First-principles data

A Ga atom (bonded to 4 O; 2.12 Å from the defect) at an O vacancy (charge +2; the missing O was bonded to 1 In and 2 Ga; nearest metals Ga at 2.1 Å, Ga at 2.3 Å, In at 2.4 Å, Ga at 3.1 Å and Ga at 3.2 Å) in amorphous indium-gallium oxide (1:5 In:Ga) was studied in r2SCAN (remark: not checked against measurements; a learned potential made the glass; includes a lasting rearrangement of the glass; without the cell's charged background, about 0.2 eV higher per unit of positive charge; with the core hole its sign may differ), where its initial-state ΔBE(Ga 1s) vs. the Ga mean in the defect-free film equals 0.27 eV and its ΔE_B(Ga 1s, initial state) with respect to the same site in the defect-free cell equals 0.39 eV.

A Ga atom (bonded to 4 O; 3.41 Å from the defect) at an O vacancy (charge +2; the missing O was bonded to 3 Ga; nearest metals Ga at 2.0 Å, Ga at 2.2 Å, Ga at 2.6 Å, Ga at 3.1 Å and Ga at 3.4 Å) in am-Ga2O3 was studied in r2SCAN (remark: not checked against measurements; a learned potential made the glass; without the cell's charged background, about 0.2 eV higher per unit of positive charge; with the core hole its sign may differ), where its initial-state ΔBE(Ga 1s) vs. the Ga mean in the defect-free film equals 0.54 eV and its ΔE_B(Ga 1s, initial state) with respect to the same site in the defect-free cell equals 0.33 eV.

A Ga atom (bonded to 6 O; to 4 O without the defect; 3.72 Å from the defect) at interstitial H (charge -1; as H on metal; nearest metals In at 1.8 Å, In at 2.0 Å, Ga at 2.4 Å, Ga at 3.3 Å and Ga at 3.6 Å) in amorphous In-Ga oxide (In:Ga = 2:1) was studied in r2SCAN (remark: not checked against measurements; a learned potential made the glass; usually not the lowest form at this charge; without the cell's charged background, about 0.2 eV higher per unit of positive charge; with the core hole its sign may differ), where its initial-state ΔBE(Ga 1s) vs. the Ga mean in the defect-free film equals -0.21 eV and its ΔE_B(Ga 1s, initial state) with respect to the same site in the defect-free cell equals -0.12 eV.

Within r2SCAN, a Ga atom (bonded to 4 O; 3.16 Å from the defect) at an O vacancy holding two H (charge +2; as one H on metal and a hydroxyl; the missing O was bonded to 1 In, 1 Ga and 2 Zn; nearest metals Zn at 1.9 Å, Zn at 2.0 Å, Ga at 2.2 Å, In at 2.4 Å and Ga at 3.5 Å) in a-InGaZnO (In:Ga:Zn = 1:4:1) (remark: not checked against measurements; a learned potential made the glass; the structure isn't a minimum in HSE06; without the cell's charged background, about 0.2 eV higher per unit of positive charge; with the core hole its sign may differ) is found to have an initial-state ΔBE(Ga 1s) vs. the Ga mean in the defect-free film of -0.05 eV and a ΔE_B(Ga 1s, initial state) with respect to the same site in the defect-free cell of -0.03 eV.

A Ga atom (bonded to 4 O and 1 H; to 4 O without the defect; 1.74 Å from the defect) at an O vacancy with two H 2.7 and 4.2 Å away (charge +2; as one H on metal and a hydroxyl; the missing O was bonded to 3 Ga; the metals nearest to the vacant site are Ga at 2.0 Å, Ga at 2.1 Å, Ga at 2.4 Å, Ga at 2.8 Å and Ga at 3.4 Å) in amorphous Ga-Zn oxide (Ga:Zn = 5:1) was studied in r2SCAN (remark: not checked against measurements; a learned potential made the glass; without the cell's charged background, about 0.2 eV higher per unit of positive charge; with the core hole its sign may differ), where its initial-state ΔBE(Ga 1s) vs. the Ga mean in the defect-free film equals 0.27 eV and its ΔE_B(Ga 1s, initial state) with respect to the same site in the defect-free cell equals 0.14 eV.

A Ga atom (bonded to 4 O; 2.86 Å from the defect) at interstitial H (charge -1; as a hydroxyl; nearest metals Ga at 2.3 Å, Zn at 2.5 Å, Ga at 2.7 Å, Zn at 2.8 Å and Ga at 2.9 Å) in amorphous gallium-zinc oxide (2:1 Ga:Zn) was studied in r2SCAN (remark: not checked against measurements; a learned potential made the glass; metals trap two of the electrons; without the cell's charged background, about 0.2 eV higher per unit of positive charge; with the core hole its sign may differ), where its initial-state ΔBE(Ga 1s) vs. the Ga mean in the defect-free film equals -0.33 eV and its ΔE_B(Ga 1s, initial state) with respect to the same site in the defect-free cell equals -0.11 eV.

A Ga atom (bonded to 4 O; to 5 O without the defect; 2.57 Å from the defect) at an O vacancy (charge 0; the missing O was bonded to 1 In and 2 Ga; nearest metals In at 1.7 Å, Ga at 1.8 Å, Ga at 2.6 Å, Ga at 3.1 Å and In at 3.8 Å) in a-InGaZnO (In:Ga:Zn = 3:2:1) was studied in r2SCAN (remark: not checked against measurements; a learned potential made the glass; with the core hole its sign may differ), where its initial-state ΔBE(Ga 1s) vs. the Ga mean in the defect-free film equals 0.31 eV and its ΔE_B(Ga 1s, initial state) with respect to the same site in the defect-free cell equals 0.32 eV.

A Ga atom (bonded to 4 O; to 5 O without the defect; 2.33 Å from the defect) at interstitial H (charge +1; as a hydroxyl; nearest metals Ga at 2.3 Å, Ga at 2.3 Å, Zn at 2.4 Å, Ga at 2.7 Å and Zn at 3.0 Å) in amorphous gallium-zinc oxide (1:1 Ga:Zn) was studied in r2SCAN (remark: not checked against measurements; a learned potential made the glass; includes a lasting rearrangement of the glass; without the cell's charged background, about 0.2 eV higher per unit of positive charge; with the core hole its sign may differ), where its initial-state ΔBE(Ga 1s) vs. the Ga mean in the defect-free film equals 0.31 eV and its ΔE_B(Ga 1s, initial state) with respect to the same site in the defect-free cell equals 0.11 eV.

Within r2SCAN, a Ga atom (bonded to 4 O; 3.10 Å from the defect) at interstitial H (charge +1; as a hydroxyl; nearest metals Ga at 2.5 Å, In at 2.6 Å, Ga at 2.6 Å, In at 2.7 Å and In at 2.9 Å) in amorphous indium-gallium oxide (1:2 In:Ga) (remark: not checked against measurements; a learned potential made the glass; without the cell's charged background, about 0.2 eV higher per unit of positive charge; with the core hole its sign may differ) is found to have an initial-state ΔBE(Ga 1s) vs. the Ga mean in the defect-free film of 0.44 eV and a ΔE_B(Ga 1s, initial state) with respect to the same site in the defect-free cell of 0.09 eV.

A Ga atom (bonded to 5 O and 1 H; to 5 O without the defect; 1.73 Å from the defect) at interstitial H (charge -1; as H on metal; nearest metals Ga at 1.5 Å, Ga at 1.7 Å, Ga at 2.9 Å, In at 3.0 Å and In at 3.3 Å) in amorphous indium-gallium oxide (1:1 In:Ga) was studied in r2SCAN (remark: not checked against measurements; a learned potential made the glass; usually not the lowest form at this charge; without the cell's charged background, about 0.2 eV higher per unit of positive charge; with the core hole its sign may differ), where its initial-state ΔBE(Ga 1s) vs. the Ga mean in the defect-free film equals -0.19 eV and its ΔE_B(Ga 1s, initial state) with respect to the same site in the defect-free cell equals -0.06 eV.